Computed values

We ran GGA-PBEsol on NiCuAl₂ in P6̄m2, #187 (remark: doubtful) and found that its mean magnitude of the group velocity on the Fermi surface is 5.664 10⁵ m/s.
When TiMoN₂ in P3̄m1, #164 (on the lattice of HfMoN2) is calculated with GGA-PBE, the mean magnitude of the group velocity on the Fermi surface is 3.230 10⁵ m/s.